Calculated properties

[PBE] Sb5Sn (R32, #155) (remark: doubtful: it includes the strain energy of another functional's geometry): formation energy = 0.23 eV per atom